hexagonal BeO (P6$_{3}$mc), B4 structure, fully relaxed (pure) shear in the (0001)[2$\bar{1}$$\bar{1}$0] system by r²SCAN → stiffness of the softest long-wavelength acoustic wave (at 28% shear strain) 23.7 GPa
trigonal ZrS$_{2}$ (P$\bar{3}$m1), 1T, (0001)[1$\bar{1}$00] shear deformation, relaxed-stress conditions for all other components by r²SCAN+rVV10 (remark: the indices depend on the axes' setting, which may be turned 180° about c from the usual one) → stiffness of the softest long-wavelength acoustic wave (at 8.8% shear strain) 0.3 GPa
FeAl (Pm-3m), in tension along [100], other stresses relaxed by r²SCAN (remark: a lower, probably false magnetic state was set aside; run without spin, though a magnetic state lies lower at the highest stress; past the first instability in r2SCAN) → stiffness of the softest long-wavelength acoustic wave (at 7.5% tensile strain) 65.6 GPa, stiffness of the softest long-wavelength acoustic wave (at 10% tensile strain) 62.5 GPa, stiffness of the softest long-wavelength acoustic wave (at 17.5% tensile strain) 35.9 GPa
hexagonal BN (P6$_{3}$mc), B4 structure, fully relaxed (pure) shear in the (0001)[1$\bar{1}$00] system by r²SCAN → stiffness of the softest long-wavelength acoustic wave (at 17.5% shear strain) 240.5 GPa, stiffness of the softest long-wavelength acoustic wave (at 24.5% shear strain) 126.9 GPa